First-principles data

formula & space group & system & functional & remark & result \\
\hline
tetragonal Ba4P2S & I41/amd & point defect N_P, 1 in every 8 substituted & WC & doubtful: it includes the strain energy of another functional's geometry & substitution energy E_sub 0.9 eV \\
hexagonal Sr5As3 & P63/mcm & point defect Ge_As, 1 in every 12 substituted & PBEsol & - & D(E) averaged from about 0.4 eV below to about 0.4 eV above EF 0.270 states/eV per atom \\
tetragonal Mn2RhAuSb2 & P-4m2 & - & SevenNet-l3i5 (machine-learned potential) & doubtful: the cell and its end members may not have kept one structure & alloy formation enthalpy from the F-43m parent compounds MnRhSb and MnAuSb -38.76 meV per atom \\
trigonal MgHg2Te3 & P3m1 & point defect V_Mg^0 (site 1 of 2), supercell size: 48 atoms & HSE06 & doubtful: the moment doesn't fit the electron count, so bands are partly filled on this k-mesh & theoretical largest energy gap near the Fermi level 0.459 eV; theoretical energy gap between occupied and unoccupied states 0.000 eV; total magnetic moment per cell 1 μ_B; maximum atom-resolved spin moment 0.121 μ_B \\
orthorhombic La3CeCo2Ni2N2 & Fmmm & - & PBEsol & - & formation energy from the elements -0.6 eV per atom \\
Sr2Pd & I4/mcm & (100) surface, 7.4 Å film & PBEsol & - & γ_surf 0.4 J/m² \\
trigonal MoPd2Au2 & P-3m1 & - & HSE06 & - & theoretical E_gap 0.0 eV \\
orthorhombic Pt5NiAs & Pmmm & point defect Pb_As, 1 in every 4 substituted & PBEsol & - & substitution energy E_sub 1.4 eV \\
orthorhombic YScS3 & Cmcm & - & r²SCAN & - & hole conductivity effective mass (directional harmonic mean) 0.572 m0; median of the optical transition energies 5.235 eV \\
tetragonal BaRh4Si4 & I4/m & - & HSE06 & - & D(E) averaged from about 0.4 eV below to about 0.4 eV above EF 0.275 states/eV per atom \\
monoclinic Sr2CuAsO & P21/m & - & r²SCAN & - & formation energy from the elements -1.6 eV per atom \\
tetragonal YZnGa3 & I4mm & - & HSE06 & doubtful: it includes the strain energy of another functional's geometry & formation energy from the elements -0.4 eV per atom \\
monoclinic Al2S2Se & C2/m & - & MGGAC & - & hole conductivity effective mass (directional harmonic mean) 0.715 m0 \\
monoclinic Ca2Pt2In3Sn & Cm & - & mBEEF & doubtful: it includes the strain energy of another functional's geometry & formation energy from the elements -0.8 eV per atom \\
rhombohedral InSbO3 & R-3 & ultrathin sheet, 1-layer & rev-vdW-DF2 & - & effective mass of electrons 0.78 m0 \\
trigonal BaZrAs2O8 & P-3 & point defect Ti_As, 1 in every 6 substituted & HSE06 & - & theoretical largest energy gap near the Fermi level 4.545 eV; theoretical energy gap between occupied and unoccupied states 1.232 eV; total magnetic moment per cell 1 μ_B; maximum atom-resolved spin moment 0.662 μ_B \\